Simulation summary

rhombohedral ordered In0.6Al0.4As0.8Sb0.2 (R3m) was studied in AM05 (remark: doubtful: it includes the strain energy of another functional's geometry), where its formation energy equals -0.21 eV/atom.
Within HSE06 hybrid DFT, monoclinic ordered In2Se2.5S0.5 (Pm) is found to have a formation energy of -0.63 eV/atom.
ZnRuGa (Cmcm) was studied in r2SCAN+SOC, where its formation energy equals -0.18 eV/atom.
Within rev-vdW-DF2, monoclinic Zn3Sn2Te5 (C2/m) (remark: doubtful: it includes the strain energy of another functional's geometry) is found to have a formation energy of -0.22 eV/atom.